| Formula | System | Theory | Remark | Result |
|---|---|---|---|---|
| amorphous In-Ga-Zn oxide (In:Ga:Zn = 2:2:1) | In atom (bonded to 5 O at 2.06 to 2.19 Å), defect-free, quenched sample 6 | r2SCAN | such values missed their lab check, which had only other elements; a learned potential made the glass | quadrupole coupling C_Q of ¹¹⁵In 209 MHz; field-gradient asymmetry η 0.48 |
| amorphous In-Ga-Zn-O (In:Ga:Zn = 3:1:1) | In atom (bonded to 5 O; to 6 O without the defect; 2.76 Å from the defect) at interstitial H (charge +1; as a hydroxyl; nearest metals Zn at 2.5 Å, In at 2.7 Å, Zn at 2.7 Å, In at 2.8 Å and Zn at 2.8 Å) | r2SCAN | such values missed their lab check, which had only other elements; a learned potential made the glass | quadrupole coupling C_Q of ¹¹⁵In -155 MHz; field-gradient asymmetry η 0.87 |
| amorphous In-Ga-Zn-O (In:Ga:Zn = 5:1:6) | In atom (bonded to 5 O at 2.09 to 2.18 Å), defect-free, melt-quenched sample 1 | HSE06 on r2SCAN geometries | such values missed their lab check, which had only other elements; a learned potential made the glass | quadrupole coupling C_Q of ¹¹⁵In 125 MHz |
| amorphous In-Ga-Zn-O (In:Ga:Zn = 10:1:1) | In atom (bonded to 4 O; to 5 O without the defect; 3.94 Å from the defect) at an O vacancy holding one H (charge -1; as H on metal; the missing O was bonded to 3 In; nearest metals In at 2.1 Å, In at 2.1 Å, In at 3.1 Å, In at 3.6 Å and Ga at 3.7 Å) | r2SCAN | such values missed their lab check, which had only other elements; a learned potential made the glass; it may ionize in a larger cell; metals trap two of the electrons, and in HSE06 such forms are almost never as stable as charge +1; includes a lasting rearrangement of the glass | quadrupole coupling C_Q of ¹¹⁵In -167 MHz; field-gradient asymmetry η 0.85 |
| amorphous In-Ga-Zn-O (In:Ga:Zn = 2:1:1) | In atom (bonded to 4 O; to 5 O without the defect; 2.58 Å from the defect) at an O vacancy (charge 0; the missing O was bonded to 3 In and 1 Zn; nearest metals In at 1.8 Å, In at 2.0 Å, Zn at 2.1 Å, In at 2.6 Å and Ga at 3.3 Å) | HSE06 on r2SCAN geometries | such values missed their lab check, which had only other elements; a learned potential made the glass | quadrupole coupling C_Q of ¹¹⁵In -215 MHz |
| amorphous InGaZnO4 quenched at 3 K/ps | In atom (bonded to 7 O at 2.14 to 2.43 Å), defect-free, melt-quenched sample 2 | HSE06 on r2SCAN geometries | such values missed their lab check, which had only other elements; a learned potential made the glass; the sign means little, as η is near 1 | quadrupole coupling C_Q of ¹¹⁵In -154 MHz |
| amorphous In-Ga oxide (In:Ga = 2:1) | In atom (bonded to 5 O; 3.97 Å from the defect) at an O vacancy (charge +2; the missing O was bonded to 3 In and 1 Ga; nearest metals Ga at 2.1 Å, In at 2.2 Å, In at 2.6 Å, In at 2.6 Å and Ga at 3.3 Å) | HSE06 on r2SCAN geometries | such values missed their lab check, which had only other elements; a learned potential made the glass | quadrupole coupling C_Q of ¹¹⁵In 155 MHz |
| amorphous In-Zn oxide (In:Zn = 1:1) | In atom (neighbours O at 2.06, 2.16, 2.27 and 2.36 Å; H at 1.83 and 2.04 Å; nearest metal Zn at 3.38 Å; 1.83 Å from the defect) at an O vacancy holding two H (charge 0; as two H on metals; the missing O was bonded to 4 In; nearest metals In at 2.1 Å, In at 2.1 Å, In at 2.3 Å, In at 2.5 Å and In at 3.5 Å) | HSE06 on r2SCAN geometries | such values missed their lab check, which had only other elements; a learned potential made the glass; includes a lasting rearrangement of the glass | quadrupole coupling C_Q of ¹¹⁵In -307 MHz; field-gradient asymmetry η 0.56 |
| In2O3 in the amorphous phase | In atom (bonded to 5 O; 2.66 Å from the defect) at an O vacancy (charge 0; the missing O was bonded to 4 In; nearest metals In at 2.0 Å, In at 2.0 Å, In at 2.4 Å, In at 2.7 Å and In at 4.0 Å) | r2SCAN | such values missed their lab check, which had only other elements; a learned potential made the glass; it may ionize in a larger cell; the sign means little, as η is near 1 | quadrupole coupling C_Q of ¹¹⁵In -194 MHz; field-gradient asymmetry η 0.91 |
| amorphous In-Ga-Zn-O (In:Ga:Zn = 4:2:3) | In atom (bonded to 5 O; 2.57 Å from the defect) at an O vacancy holding two H (charge +2; as one H on metal and a hydroxyl; the missing O was bonded to 3 In; nearest metals In at 2.0 Å, In at 2.2 Å, In at 2.2 Å, Ga at 3.0 Å and Zn at 3.1 Å) | r2SCAN | such values missed their lab check, which had only other elements; a learned potential made the glass | quadrupole coupling C_Q of ¹¹⁵In -227 MHz; field-gradient asymmetry η 0.86 |
| amorphous In-Ga-Zn-O (In:Ga:Zn = 5:1:3) | In atom (bonded to 6 O; 2.52 Å from the defect) at interstitial H (charge -1; as a hydroxyl; nearest metals In at 2.5 Å, In at 2.6 Å, In at 2.6 Å, In at 2.7 Å and Zn at 3.4 Å) | LAK on r2SCAN geometries | such values missed their lab check, which had only other elements; a learned potential made the glass; it may ionize in a larger cell; metals trap two of the electrons, and in HSE06 such forms are almost never as stable as charge +1; includes a lasting rearrangement of the glass | quadrupole coupling C_Q of ¹¹⁵In 98 MHz |
| amorphous In-Ga-Zn oxide (In:Ga:Zn = 4:1:1) | In atom (bonded to 5 O; 3.87 Å from the defect) at an O vacancy holding one H (charge -1; as H on metal; the missing O was bonded to 2 In and 2 Ga; nearest metals Ga at 1.8 Å, Ga at 2.2 Å, In at 2.3 Å, In at 2.3 Å and Ga at 3.4 Å) | r2SCAN | such values missed their lab check, which had only other elements; a learned potential made the glass; the structure isn't a minimum in HSE06; it may ionize in a larger cell; metals trap two of the electrons, and in HSE06 such forms are almost never as stable as charge +1 | quadrupole coupling C_Q of ¹¹⁵In -214 MHz; field-gradient asymmetry η 0.69 |
| amorphous In-Ga-Zn-O (In:Ga:Zn = 3:1:2) | In atom (bonded to 6 O at 2.06 to 2.28 Å), defect-free, melt-quenched sample 2 | r2SCAN with semicore states | such values missed their lab check, which had only other elements; a learned potential made the glass | quadrupole coupling C_Q of ¹¹⁵In 187 MHz |
| a-In-Ga-O (cation ratio In:Ga = 3:1) | In atom (bonded to 6 O at 2.09 to 2.33 Å), defect-free, melt-quenched sample 1 | r2SCAN | such values missed their lab check, which had only other elements; a learned potential made the glass; the sign means little, as η is near 1 | quadrupole coupling C_Q of ¹¹⁵In 220 MHz; field-gradient asymmetry η 0.97 |
| amorphous In-Ga-Zn-O (In:Ga:Zn = 1:1:2) | In atom (bonded to 5 O; to 6 O without the defect; 3.95 Å from the defect) at an O vacancy (charge +2; the missing O was bonded to 1 In, 1 Ga and 2 Zn; nearest metals Zn at 2.4 Å, In at 2.4 Å, Zn at 2.6 Å, Ga at 2.8 Å and Ga at 3.6 Å) | r2SCAN | such values missed their lab check, which had only other elements; a learned potential made the glass; includes a lasting rearrangement of the glass | quadrupole coupling C_Q of ¹¹⁵In -192 MHz; field-gradient asymmetry η 0.64 |
| amorphous In-Ga oxide (In:Ga = 1:1) | In atom (bonded to 6 O; 3.89 Å from the defect) at an O vacancy (charge 0; the missing O was bonded to 1 In and 3 Ga; nearest metals In at 1.5 Å, Ga at 1.6 Å, Ga at 2.7 Å, Ga at 2.7 Å and Ga at 3.1 Å) | HSE06 on r2SCAN geometries | such values missed their lab check, which had only other elements; a learned potential made the glass; includes a lasting rearrangement of the glass | quadrupole coupling C_Q of ¹¹⁵In -192 MHz |
| a-In-Zn-O (cation ratio In:Zn = 1:2) | In atom (bonded to 6 O at 2.11 to 2.36 Å), defect-free, melt-quenched sample 1 | LAK on r2SCAN geometries | such values missed their lab check, which had only other elements; a learned potential made the glass | quadrupole coupling C_Q of ¹¹⁵In 266 MHz |